First-principles data

With PBEsol, we obtain for gamma-nickel a magnetization M of 0.65 μB/atom. In the lab, Ni (Fm-3m) shows a saturation moment per atom of 0.6 μB (bulk value).
With PBE, we obtain for CaMn5S6(100) surface in C2/m, No. 12 (16.6 Å film) (remark: not the ground state) a magnetization M of 1.99 μB/atom.
With LDA, we obtain for Mn3Al in Fm-3m, No. 225 (remark: not the ground state; doubtful) a magnetization M of 0.01 μB/atom.
Calculations on Cs2MnHgF6 in Fm-3m with r2SCAN yield a magnetization M of 0.30 μB/atom.
Calculations on the (100) surface of RuCoSi2 in P21 (9.1 Å film) with optB88-vdW yield a magnetization M of 0.00 μB/atom.
Calculations on NiPt(11-20) surface in P-6m2, No. 187 (6.8 Å film) with PBE yield a magnetization M of 0.58 μB/atom.
With PBEsol, we obtain for NaGdSSe(11-20) surface in R3m, No. 160 (6.1 Å film) a magnetization M of 1.75 μB/atom.
With B3LYP, we obtain for gadolinium scandium oxide in P-3m1, No. 164 a magnetization M of 1.40 μB/atom.
With PBE, we obtain for CsCl-type FeCo(110) surface (4.0 Å film) a magnetization M of 2.28 μB/atom.
With PBE, we obtain for iron sesquioxide(0001) surface in R-3c, No. 167 (6.6 Å film) a magnetization M of 0.93 μB/atom.
Calculations on KTiZr2O6 in Amm2 with PBEsol yield a magnetization M of 0.10 μB/atom.
With PBE, we obtain for Ni2Cu(11-20) surface in P-3m1, No. 164 (5.0 Å film) a magnetization M of 0.39 μB/atom.